Calculated properties

Q: What does r2SCAN on r2SCAN+rVV10 geometries give for an I atom (in a molecule with no bond to the surface; accepting 2 H bonds from O) of intact adsorbed SiH2I2 on amorphous Al$_{2}$O$_{3}$ bearing 7.2 OH groups per square nanometer (coverage 0.90 per nm²) (remark: one small patch, and a learned potential made the glass; the surface is metastable, as it has a lower form; partly dissociated, with a bond stretched by over 18%; a bond of the surface opens)?
A: The Bader charge of I (ground state) is -0.64 e, the Bader charge of I (with the core hole, counting its charge) is 0.07 e and the adsorbate's gain of Bader electrons with the core hole (which overstates the charge transfer) is 0.16.

Q: What does r2SCAN on r2SCAN+rVV10 geometries give for an I atom (bonded to Si and Ni of the surface; one of 2 alike) of reacted SiI4 (split into I2Si (on Ni and Si) and 2 × I (on Ni and Si)) on bare (010) surface of NiSi (space group Pnma, b < a and b < c) (coverage 0.89 per nm²) (remark: the thin slab distorts; the surface is metastable, as it has a lower form; other products may be lower)?
A: The Bader charge of I (ground state) is -0.40 e, the Bader charge of I (with the core hole, counting its charge) is -0.01 e, the adsorbate's gain of Bader electrons with the core hole (which overstates the charge transfer) is 0.68 and the range of the initial-state I 3d5/2 shifts over the like atoms (highest less lowest) is 0.25 eV.

Q: What does r2SCAN on r2SCAN+rVV10 geometries give for an I atom (bonded to Hf, and to Ti of the surface; one of 4 alike) of intact adsorbed HfI4 on bare C54-TiSi2(001) (coverage 0.64 per nm²) (remark: the thin slab distorts; the surface is metastable, as it has a lower form)?
A: The Bader charge of I (ground state) is -0.58 e, the Bader charge of I (with the core hole, counting its charge) is -0.03 e, the adsorbate's gain of Bader electrons with the core hole (which overstates the charge transfer) is 0.60 and the range of the initial-state I 3d5/2 shifts over the like atoms (highest less lowest) is 0.25 eV.

Q: What does r2SCAN on r2SCAN+rVV10 geometries give for an I atom (bonded to Ti; one of 4 alike) of intact adsorbed TiI4 on α-cristobalite SiO2(101) with 4.9 single silanols per nm² (coverage 0.61 per nm²)?
A: The Bader charge of I (ground state) is -0.39 e, the Bader charge of I (with the core hole, counting its charge) is 0.15 e, the adsorbate's gain of Bader electrons with the core hole (which overstates the charge transfer) is 0.08 and the range of the initial-state I 3d5/2 shifts over the like atoms (highest less lowest) is 0.17 eV.

Task: estimate the r²SCAN result for migration of the I interstitial in Al$_{3}$Sc (Pm$\bar{3}$m) (at rest I takes a site of Al and pushes that atom out, at the highest saddle for diffusion in three dimensions, I next to 6 Al and 2 Sc, host Al displaced off the lattice sites).
Answer: Bader charge of I -1.57 e and Bader volume of I 29.4 Å³

Q: What does r2SCAN on r2SCAN+rVV10 geometries give for an I atom (in a molecule with no bond to the surface; accepting an H bond from N) of intact adsorbed SiH2I2 on amorphous Si3N4 with 4.3 NH2 and 4.3 NH per nm² (coverage 0.86 per nm²) (remark: one small patch, and a learned potential made the glass; the surface is metastable, as it has a lower form; partly dissociated, with a bond stretched by over 18%)?
A: The Bader charge of I (ground state) is -0.67 e, the Bader charge of I (with the core hole, counting its charge) is 0.06 e and the adsorbate's gain of Bader electrons with the core hole (which overstates the charge transfer) is 0.15.

Task: estimate the r2SCAN on r2SCAN+rVV10 geometries result for an I atom (in I3Ti; bonded to Ti, and to 2 Ru of the surface; one of 2 alike) of reacted TiI4 (split into I3Ti (on Al and Ru) and I (on Al and Ru)) on clean RuAl(110) surface (coverage 1.00 per nm²) (remark: other products may be lower).
Answer: Bader charge of I (ground state) -0.42 e, Bader charge of I (with the core hole, counting its charge) -0.03 e and adsorbate's gain of Bader electrons with the core hole (which overstates the charge transfer) 0.76

Task: estimate the r2SCAN on r2SCAN+rVV10 geometries result for an I atom (bonded to 3 Ir of the surface) of reacted SiH2I2 (split into HISi (on Ir and O), OH (with O from the slab, with no bond to the surface) and I (on Ir)) on p(2×2)-O/Ir(111) (0.25 ML, fcc hollow) (coverage 0.98 per nm²) (remark: other products may be lower).
Answer: Bader charge of I (ground state) 0.05 e, Bader charge of I (with the core hole, counting its charge) 0.19 e and adsorbate's gain of Bader electrons with the core hole (which overstates the charge transfer) 0.89